Calculated properties

unpassivated hexagonal La2O3(0001), etch step Cl2(g) → Cl (on 1 La) + Cl (on 2 La and 1 O) (Cl2 breaking its Cl-Cl bond), 1.20 nm² surface cell; HSE06-D3(BJ)//r2SCAN+rVV10 (remark: the molecule's bond ends only stretched, and its full parting wasn't followed); computed gap of the thin slab with its surface states (with the products adsorbed) 4.28 eV
H-covered Ge(111) with one adatom bound to each topmost Ge, etch step (*Ge)SiH2F + HF(g) → *GeH + SiH2F2(g) (HF breaking the last Si-Ge back bond), 1.25 nm² surface cell; r2SCAN+rVV10 (remark: its k-points omit Γ, so the gap may be too wide); computed gap of the thin slab with its surface states (before the step) 1.48 eV; computed gap of the thin slab with its surface states (at the transition state) 1.50 eV; computed gap of the thin slab with its surface states (after the step, with any gaseous product gone) 1.49 eV
β-Si3N4(0001) with 6.0 NH2 and 6.0 NH per nm², etch step (*N)2(*NH)SiF + HF(g) + H2O(g) → (*N)2SiF2···*NH2 + H2O(g) (HF adding across the Si-N back bond (to *NH), with H2O as the proton's relay; biaxially strained by -2%), 1.44 nm² cell; HSE06-D3(BJ)//r2SCAN+rVV10; computed gap of the thin slab with its surface states (before the step) 4.23 eV; highest occupied level of the slab (before the step, relative to vacuum) -4.98 eV; lowest unoccupied level of the slab (before the step, relative to vacuum) -0.75 eV
bare Cu2O(111), reaction InMe3 → InMe2* + Me* (dissociative adsorption), 1.24 nm² supercell; r2SCAN+rVV10 (remark: the reference surface relaxed to a lower form; the surface rearranged as it relaxed); computed gap of the thin slab with its surface states (before the step) 0.85 eV; computed gap of the thin slab with its surface states (at the transition state) 0.91 eV; computed gap of the thin slab with its surface states (with the products adsorbed) 0.87 eV
(2×1)-reconstructed Si0.5Ge0.5(100) surface with each dimer atom terminated by one chlorine atom, etch step (*Ge)(*Si)(*SiCl)GeCl + H(g) → (*Si)(*SiCl)GeHCl + *Ge• (H• breaking the Ge-Ge back bond), at a site with one Ge that starts bonded to Cl at 2.16, Si at 2.40, Si at 2.47 and Ge at 2.44 Å, whose 2.44 Å bond breaks, 1.22 nm² cell; HSE06-D3(BJ)//r2SCAN+rVV10 (remark: its k-points omit Γ, so the gap may be too wide; one random arrangement of the alloy); computed gap of the thin slab with its surface states (before the step) 1.89 eV; highest occupied level of the slab (before the step, relative to vacuum) -6.61 eV; lowest unoccupied level of the slab (before the step, relative to vacuum) -4.72 eV; computed gap of the thin slab with its surface states (with the products adsorbed) 0.93 eV
(100) silicon with a 2×1 dimer reconstruction and every dimer atom singly F-terminated, etch step Br2(g) → Br (on a further Si) + Br (on a further Si), with the surface's Si-Si parted (the first reaction of Br2 near the Si-Si back bond of (*Si)SiF3; once the site has reacted with 2 F2), 1.18 nm² surface cell; HSE06-D3(BJ)//r2SCAN+rVV10 (remark: its k-points omit Γ, so the gap may be too wide); computed gap of the thin slab with its surface states (before the step) 2.08 eV; highest occupied level of the slab (before the step, relative to vacuum) -7.27 eV; lowest unoccupied level of the slab (before the step, relative to vacuum) -5.18 eV; computed gap of the thin slab with its surface states (at the transition state) 1.80 eV; computed gap of the thin slab with its surface states (with the products adsorbed) 2.13 eV
non-crystalline HfO2 bearing 6.7 surface OH groups per nm², reaction O-H* + Si2Cl6 → O-Si(SiCl3)Cl2* + HCl (first ligand exchange; SiCl3 = trichlorosilyl), 1.19 nm² supercell; HSE06-D3(BJ)//r2SCAN+rVV10 (remark: one patch of a glass that a learned potential made); computed gap of the thin slab with its surface states (before the step) 5.28 eV; highest occupied level of the slab (before the step, relative to vacuum) -6.39 eV; lowest unoccupied level of the slab (before the step, relative to vacuum) -1.11 eV